Calculated properties

amorphous InGaZnO4, O atom (bonded to 1 In and 3 Zn; 2.97 Å from the defect) at an O vacancy (charge +2; the missing O was bonded to 1 In, 1 Ga and 1 Zn; nearest metals Ga at 2.1 Å, Zn at 2.1 Å, In at 2.5 Å, Ga at 3.0 Å and Zn at 3.4 Å) / r2SCAN (remark: such values missed their lab check; a learned potential made the glass) / quadrupole coupling C_Q of ¹⁷O 2.14 MHz / field-gradient asymmetry η 0.45